Simulation summary

| Formula | Symmetry | System | Method | Calculated band gap Eg [eV] |
|---|---|---|---|---|
| In6BiSbTe4 | C2/m | - | HSEsol | 0.00 |
| Nb₂S₅ (niobium sulfide) | No. 11 | - | optB88-vdW | 0.47 |
| ordered Cs₀.₂₅Li₀.₇₅Cl | No. 65 | - | HSE06 hybrid DFT | 5.68 |
| AlAs₂Ga₃N₂ | No. 8 | on the lattice of Ga3AlN2P2 | DFT (PBEsol) | 0.00 |